First-principles data

compound	space group	case	method	remark	result
Ni2GaSi	P4/mmm, No. 123	(110) surface plane, 3.9 Å thick	DFT-HSE06	-	density of electronic states g(E) within roughly 0.2 eV on either side of the Fermi level 0.295 states/eV per atom
Sn4GeSi7	Cm, No. 8	neutral v_Sn (site 4 of 4), vs. pure elements, 36 atoms/cell	DFT-PBEsol	doubtful: it relaxed to a cell whose proportions differ from the given one's by over 8%	E_form 0.6 eV